Q: What does r²SCAN+rVV10 give for the reaction Al* + 3 F* + 2 SiBr4(g) → Al vacancy + AlFBr2(g) + 2 SiFBr3(g) at a top Al atom (originally bonded to 2 O and 2 F) on amorphous Al2O3 film surface carrying 7.2 fluorine atoms per nm² (1.11 nm² cell) (remark: this method missed its lab check on which materials etch; one patch of a glass that a learned potential made; the surface is metastable, as it has a lower form)?
A: The overall reaction energy per removed atom is 2.66 eV.

Task: estimate the rev-vdW-DF2//r²SCAN+rVV10 result for the etch reaction ZrF4(s) + 4 HCl(g) → ZrCl4(g) + 4 HF(g) of bulk ZrF4 (C2/c) (remark: only r2SCAN+rVV10 has a lab check's verdict).
Answer: overall reaction energy per removed atom 2.78 eV

Q: What does ωB97M-V//r²SCAN+rVV10 give for the reaction Al* + 3 F* + 2 NH3(g) → Al vacancy + AlF(NH2)2(g) + 2 HF(g) at a top Al atom (originally bonded to 5 F) on α-AlF3(01-12) (CN = 5 site) (1.92 nm² cell) (remark: r2SCAN+rVV10 missed its lab check on which materials etch)?
A: The overall reaction energy per removed atom is 7.27 eV.

Task: estimate the ωB97M-V//r²SCAN+rVV10 result for the reaction Zn* + 2 Cl* + pyridine(g) → Zn vacancy + ZnCl2(py)(g) (py = pyridine) at a top Zn atom (originally bonded to 4 Cl) on δ-ZnCl2(100) surface (1.82 nm² cell) (remark: not checked against measurements).
Answer: overall reaction energy per removed atom 1.37 eV

Q: What does rev-vdW-DF2//r²SCAN+rVV10 give for the reaction Hf* + 4 F* + PMe3(g) → Hf vacancy + HfF4(PMe3)(g) at a top Hf atom (originally bonded to already come out onto the surface, 6.3 Å from its site, and has 6 F) on fluorinated m-HfO2(-111), F areal density 18.3 × 10¹⁴ cm⁻² (in a rebuilt form of the surface, 1.31 nm² cell) (remark: not checked against measurements; the surface has many rebuilt forms, and lower ones may exist; the surface is metastable, as it has a lower form)?
A: The overall reaction energy per removed atom is 1.40 eV.

Task: estimate the RPBE//r²SCAN+rVV10 result for the etch reaction NiCl2(s) + PMe3(g) → NiCl2(PMe3)(g) of NiCl2(s) (R-3m) (remark: only r2SCAN+rVV10 has a lab check's verdict; a structure isn't fully relaxed; another spin state is close in energy).
Answer: overall reaction energy per removed atom -0.49 eV

Q: What does RPBE//r²SCAN+rVV10 give for the etch reaction ZrF4(s) + 3 H(Me2amd)(g) → ZrF(Me2amd)3(g) + 3 HF(g) (Me2amd = N,N'-dimethylacetamidinate) of ZrF4(s) (C2/c) (remark: only r2SCAN+rVV10 has a lab check's verdict)?
A: The overall reaction energy per removed atom is 2.98 eV.

Task: estimate the r²SCAN+rVV10 result for the reaction Hf* + 4 F* + 2 CH3COOH(g) → Hf vacancy + HfF2(CH3COO)2(g) + 2 HF(g) at a top Hf atom (originally bonded to 6 F) on HfF4 (100) surface (1.52 nm² cell) (remark: this method missed its lab check on which materials etch).
Answer: overall reaction energy per removed atom 3.72 eV

Q: What does r²SCAN+rVV10 give for the etch reaction ZnO(s) + 2 HCl(g) + 2 THF(g) → ZnCl2(THF)2(g) + H2O(g) of ZnO(s) (P63mc)?
A: The overall reaction energy per removed atom is -1.59 eV.

Q: What does HSE06-D3(BJ)//r²SCAN+rVV10 give for the reaction Zr* + 4 F* + Sn(acac)2(g) → Zr vacancy + ZrF3(acac)(g) + SnF(acac)(g) at a top Zr atom (originally bonded to already come out onto the surface, 6.4 Å from its site, and has 6 F) on fluorinated monoclinic ZrO2(-111), with 18.0 F per nm² (in a rebuilt form of the surface, 1.33 nm² cell) (remark: r2SCAN+rVV10 missed its lab check on which materials etch; the surface has many rebuilt forms, and lower ones may exist; the surface is metastable, as it has a lower form)?
A: The overall reaction energy per removed atom is 2.00 eV.

Task: estimate the ωB97M-V//r²SCAN+rVV10 result for the reaction Ga* + 3 F* + THF(g) → Ga vacancy + GaF3(THF)(g) at a top Ga atom (originally bonded to 3 F and 2 O) on fluorinated β-Ga2O3(010), with 11.6 F per nm² (1.37 nm² cell) (remark: not checked against measurements; the surface is metastable, as it has a lower form).
Answer: overall reaction energy per removed atom 3.44 eV

Q: What does rev-vdW-DF2//r²SCAN+rVV10 give for the reaction Sc* + 3 Hacac(g) → Sc vacancy holding 3 H + Sc(acac)3(g) at a top Sc atom (originally bonded to 5 O) on pristine bixbyite Sc2O3(111) surface (1.67 nm² cell) (remark: r2SCAN+rVV10 missed its lab check on which materials etch; the last uptake includes an O atom's return to its site)?
A: The overall reaction energy per removed atom is -1.27 eV.